First-principles data

Within DFT-r2SCAN, LaRhSi₂ (Pnma) is found to have a number of 3p electrons per silicon atom in filled states of 2.7 and a barycentre of the filled part of the Si 3p band referenced to the Fermi energy of -3.43 eV.
Within r2SCAN+rVV10, C₁₆H₆CoN₁₀ (P2₁/c) is found to have a number of 3d electrons per cobalt atom in filled states of 7.2, a mean energy of the filled cobalt 3d states measured from the valence band edge of -2.17 eV, a number of 2p electrons per carbon atom in filled states of 2.4, a mean energy of the filled carbon 2p states measured from the valence band edge of -5.84 eV, a number of 2p electrons per nitrogen atom in filled states of 3.5 and a mean energy of the filled nitrogen 2p states measured from the valence band edge of -4.56 eV.
Within DFT-r2SCAN, Ca₃YS₄ (Pmmm) is found to have a number of 4d electrons per yttrium atom in filled states of 2.1, a number of 3p electrons per sulfur atom in filled states of 5.2 and a barycentre of the filled part of the S 3p band referenced to the Fermi energy of -4.76 eV.
Within DFT-r2SCAN, CeCoIn5 (P4/mmm) is found to have a number of 5d electrons per cerium atom in filled states of 2.6, a barycentre of the filled part of the Ce 5d band referenced to the Fermi energy of -2.44 eV, a number of 4f electrons per cerium atom in filled states of 1.1, a barycentre of the filled part of the Ce 4f band referenced to the Fermi energy of -0.49 eV, a number of 3d electrons per cobalt atom in filled states of 7.9 and a barycentre of the filled part of the Co 3d band referenced to the Fermi energy of -1.61 eV.
Within DFT-r2SCAN, CaNi5Cu7 (Imm2) is found to have a number of 3d electrons per nickel atom in filled states of 9.0, a barycentre of the filled part of the Ni 3d band referenced to the Fermi energy of -1.68 eV, a number of 3d electrons per copper atom in filled states of 9.8 and a barycentre of the filled part of the Cu 3d band referenced to the Fermi energy of -2.93 eV.
Within DFT-r2SCAN, Y₂Ni₂Zn₁₅ (R-3m) is found to have a number of 4d electrons per yttrium atom in filled states of 2.9, a barycentre of the filled part of the Y 4d band referenced to the Fermi energy of -2.13 eV, a number of 3d electrons per nickel atom in filled states of 9.1, a barycentre of the filled part of the Ni 3d band referenced to the Fermi energy of -1.47 eV, a number of 3d electrons per zinc atom in filled states of 10 and a barycentre of the filled part of the Zn 3d band referenced to the Fermi energy of -7.72 eV.
Within DFT-r2SCAN, In₃HfF₉ (Cc) is found to have a number of 5s electrons per indium atom in filled states of 1.0, a mean energy of the filled indium 5s states measured from the valence band edge of -3.73 eV, a number of 5p electrons per indium atom in filled states of 0.8, a mean energy of the filled indium 5p states measured from the valence band edge of -3.69 eV, a number of 5d electrons per hafnium atom in filled states of 1.4 and a mean energy of the filled hafnium 5d states measured from the valence band edge of -6.07 eV.
La₂PdGe₂ (C2/m) was studied in DFT-r2SCAN, where its number of 5d electrons per lanthanum atom in filled states equals 2.0, its barycentre of the filled part of the La 5d band referenced to the Fermi energy equals -2.36 eV, its number of 4f electrons per lanthanum atom in filled states equals 0.2, its barycentre of the filled part of the La 4f band referenced to the Fermi energy equals -1.73 eV, its number of 4d electrons per palladium atom in filled states equals 9.2 and its barycentre of the filled part of the Pd 4d band referenced to the Fermi energy equals -3.46 eV.
Ta₆NbRu₅ (Immm) was studied in DFT-r2SCAN, where its number of 5d electrons per tantalum atom in filled states equals 3.8, its barycentre of the filled part of the Ta 5d band referenced to the Fermi energy equals -3.43 eV, its number of 4d electrons per niobium atom in filled states equals 4.6, its barycentre of the filled part of the Nb 4d band referenced to the Fermi energy equals -2.53 eV, its number of 4d electrons per ruthenium atom in filled states equals 7.3 and its barycentre of the filled part of the Ru 4d band referenced to the Fermi energy equals -3.63 eV.
Within DFT-r2SCAN, Y₆Pd₁₃Ga₄ (Im-3m) is found to have a number of 4p electrons per gallium atom in filled states of 2.2 and a barycentre of the filled part of the Ga 4p band referenced to the Fermi energy of -3.42 eV.
Within DFT-r2SCAN, TiCo₆Sn₆ (P6/mmm) is found to have a number of 5p electrons per tin atom in filled states of 2.9 and a barycentre of the filled part of the Sn 5p band referenced to the Fermi energy of -4.08 eV.
C₆H₁₆AuBF₄N₄ (C2/c) was studied in r2SCAN+rVV10, where its number of 2p electrons per nitrogen atom in filled states equals 3.5, its mean energy of the filled nitrogen 2p states measured from the valence band edge equals -5.94 eV, its number of 1s electrons per hydrogen atom in filled states equals 0.6, its mean energy of the filled hydrogen 1s states measured from the valence band edge equals -6.25 eV, its number of 5d electrons per gold atom in filled states equals 9.5 and its mean energy of the filled gold 5d states measured from the valence band edge equals -2.62 eV.